Simulation summary

## hexagonal La2O3 (space group P-3m1), N on O's site next to Zr on La's site, charge 0, at a 4-fold site of O, C3v symmetry
r2SCAN results
nitrogen–zirconium bond distance in the defect center: 1.970 Å
total spin magnetic moment: 0 Bohr magnetons